DFT results

harmonic transition-state theory on optB88-vdW//rev-vdW-DF2 gives SiH4* + Cl* → SiH3* + HCl* on Mo(321) (7.2 Cl/nm² precoverage) (slab cell with a surface area of 1.11 nm²) (remark: the same calculation in rev-vdW-DF2 missed its lab check on clean surfaces' barriers; an adsorbed state may be short-lived; it may split as it lands; the barrier may be far too high, as the path may not begin at the reactant's lowest pose; the layer rearranges into a higher form than its reference, and a lower one may exist; the path's real top is probably higher; a lower path, on which other bonds change too, may exist; only an estimate, as no saddle converged) a log10 of the forward rate constant in s⁻¹ (200 °C, per site at unit coverages) of -20.6, a log10 of the forward rate constant in s⁻¹ (300 °C, per site at unit coverages) of -14.8 and a log10 of the forward rate constant in s⁻¹ (400 °C, per site at unit coverages) of -10.6.